Computed values

With HSE06+D3(BJ), we obtain for orthorhombic CuGeO3 (Pmma) (+1% biaxial strain in the (001) plane, other dimensions held) (remark: not the ground state) a largest on-site spin moment of 0.777 μB, an energy relative to the unstrained structure of 1.611 meV per atom and an avg. in-plane stress (+ = tension) of 2.136 GPa. With HSEsol, we obtain for Ti₂WS₅Te (P3m1, no. 156) a largest on-site spin moment of 0.442 μB. Calculations on AlRuBa₂O₆ (Fm3̄m, no. 225) with r2SCAN+D3(BJ)-ATM (remark: not the ground state) yield a largest on-site spin moment of 1.684 μB. Calculations on vanadium ditelluride (P6̄m2, no. 187) with SOGGA yield a largest on-site spin moment of 0.932 μB.